DFT results

La2BiCuSe5 (No. 36) by r2SCAN+rVV10 => theoretical E_g of the non-polar reference phase 0.58 eV
RbCuPdF5 (No. 62) by HSE06 => electronic contribution to the dielectric constant 2.51, index of refraction 1.59, Δn 0.084, sub-gap reflectivity R 0.051, electronic polarizability 9.67 Å³ per formula unit